Simulation summary

With BLYP, we obtain for Ti2Ir2RhPt3 (Fmmm, No. 69) (remark: doubtful: it includes the strain energy of another functional's geometry) an enthalpy of mixing ΔH_mix from the P4/mmm end members TiIrPt2 and TiIrRh2 of -14.10 meV per atom.